Formula, Space group, System, observed, Theory, Remark, Result
Mn3SiB (10-11), "P-6m2, #187", -, -, r2SCAN, -, γ_surf 1.5 J/m^2
Cr2Co4P3, "P-6, #174", "double counting: fixed, bands: pbesol, kelvin: 600", -, PBEsol+DMFT at 600 K with a fixed double counting, -, magnetic-ion share of the DMFT DOS at the gap edge where that share is smaller (0 if gapless or if a wide band sets the gap) 0.00 %
MgPdBi2, P3m1, -, -, r2SCAN+rVV10, -, ΔE_f -0.2 eV per atom
beta-Si3N4 (10-10), "P6_3/m, #176", -, Si3N4 (phase not stated): mean surface energy 1.8 J/m² (clean powder surface), r2SCAN, may be polar, γ_surf 2.8 J/m^2